TiNbF6 (I4/mmm)
functional: r2SCAN+U
magnetic moment: 0.4 Bohr magnetons per atom

trigonal Tl2Y2Te3Se (P3m1)
functional: r2SCAN+SOC
spin-splitting energy ΔE (VB): 0.00 meV
k-linear spin-splitting coefficient of the valence band: 0.07 eV Å
conduction-electron spin splitting: 84 meV

FrNa2F3 (I4/mmm)
functional: r2SCAN
Na–F nearest-neighbor distance: 2.20 angstrom
Fr–F nearest-neighbor distance: 3.06 angstrom

cubic Ba2PdTiO6 (Fm-3m)
functional: r2SCAN
Ba 5p electron count per atom (filled states): 5.9
occupied Ba 5p band centre relative to the VBM: -10.09 eV
Pd 4d electron count per atom (filled states): 7.9
occupied Pd 4d band centre relative to the VBM: -3.95 eV
Ti 3d electron count per atom (filled states): 2.1
occupied Ti 3d band centre relative to the VBM: -3.16 eV

CsKHI3 (Cmcm)
functional: r2SCAN+rVV10
E_f: -1.1 eV atom⁻¹

tetragonal Sc2MnRu5B2 (P4/mbm)
functional: r2SCAN
density of states at the Fermi energy: 0.64 per eV per atom

monoclinic Ba4SiTeI2 (P2/m)
functional: r2SCAN+rVV10
Si-site V_zz: 1.04 ×10²¹ V/m²
Si-site field-gradient asymmetry parameter: 0.05
Te-site V_zz: 3.93 ×10²¹ V/m²
Te-site field-gradient asymmetry parameter: 0.79

cubic ErCd (Pm-3m)
functional: r2SCAN
reflectivity at 450 nm: 49 %
reflectivity at 550 nm: 49 %
reflectivity at 633 nm: 51 %
reflectivity at 650 nm: 51 %